Computed values

Ba<sub>3</sub>Sc<sub>4</sub>O<sub>9</sub> [R-3m] was studied in r²SCAN+rVV10, where its net magnetic moment μ equals 0.00 μB per atom.